We ran optB88-vdW//rev-vdW-DF2 on HCN* dissociation to CN* + H* at the (10-15) surface of ruthenium (remark: not checked against measurements) and found that its reaction energy relative to isolated adsorbed species, without coadsorbate interactions is -0.40 eV.
We ran r2SCAN+rVV10//rev-vdW-DF2 on the reaction Mo((CH3)3CN)(N(CH3)2)2* → Mo((CH3)3CN)(N(CH3)2)* + N(CH3)2* on Mo(110) (remark: this method puts whole depositions too far uphill) and found that its reaction energy relative to isolated adsorbed species, without coadsorbate interactions is -0.46 eV.